First-principles data

We ran r²SCAN on LiY2Cr3O6(CO3)2 in No. 2 and found that its compression modulus is 79 GPa.
When SrZr2NbN5 in No. 14 is calculated with r²SCAN, the formation energy is -1.57 eV/atom.